Simulation summary

crystal; case; functional; force pulling the SiO back (at 5.82 fs) [eV/Å]; force pulling the SiO back (at 12.78 fs) [eV/Å]; force pulling the SiO back (at 20.83 fs) [eV/Å]; force pulling the SiO back (at 32.38 fs) [eV/Å]; force pulling the SiO back (at 46.4 fs) [eV/Å]; force pulling the SiO back (at 63.45 fs) [eV/Å]
β-Si3N4(10-10) (bare, then 2 N exchanged for 3 O, 3.0/nm²); recoil ejection of SiO from the surface, 20.83 eV outward normal kick, whole SiO moiety with shared ligands, anchored by 1 Si-N, 2 Si-O and 1 O-Si bonds, Si 1.04 Å below the highest atom, 1.32 nm² cell, 0 K, 1 trajectory; r²SCAN molecular dynamics; 13.87; 11.81; 6.03; 3.86; 1.57; 1.17